DFT results

RbPbI₂Br in P4/mmm; PBEsol (remark: doubtful); E − E(Pmmm): -4.95 meV/atom
CsPbI₂Br in Pmmm, relaxed from P21/m; PBEsol+D3(BJ) (remark: doubtful: it includes the strain energy of another functional's geometry); E − E(Pmmm): -0.17 meV/atom
L12 Cu₃Al; EAM (force field); E − E(Pmmm): -69.23 meV/atom
TlPbI₂Br in P2₁/m; PBEsol; E − E(Pmmm): -35.21 meV/atom; hole effective mass (harmonic mean over directions): 0.338 m_0